We ran r²SCAN with a full core hole on an O atom (neighbours Zn at 1.93 Å (which has 3 O), Zn at 1.97 Å (4 O), Zn at 2.01 Å (4 O), Zn at 2.02 Å (4 O); 2.79 Å from the defect) at an O vacancy (charge 0; the missing O was bonded to 5 Zn; nearest metals Zn at 1.9 Å, Zn at 2.0 Å, Zn at 2.1 Å, Zn at 2.4 Å and Zn at 2.6 Å) in amorphous gallium zinc oxide with an atomic Ga:Zn ratio of 1:5 (remark: such values missed their lab check; a learned potential made the glass) and found that its oxygen K-edge absorption threshold shift ΔE relative to the same atom in the absence of the defect is -0.16 eV and its defect-induced shift of the same atom's O K-edge absorption centroid is -0.04 eV.
When an O atom (neighbours Ga at 1.83 Å (which has 4 O), Zn at 1.91 Å (4 O), Zn at 1.97 Å (4 O); 2.53 Å from the defect) at an O vacancy (charge 0; the missing O was bonded to 2 In and 2 Zn; nearest metals In at 1.6 Å, In at 1.9 Å, Zn at 2.4 Å, Zn at 3.1 Å and Ga at 3.6 Å) in amorphous InGaZnO4 of low density (5.53 g/cm³) is calculated with r²SCAN with a full core hole (remark: such values missed their lab check; a learned potential made the glass), the oxygen K-edge absorption threshold shift ΔE relative to the same atom in the absence of the defect is -0.42 eV and the defect-induced shift of the same atom's O K-edge absorption centroid is -0.26 eV.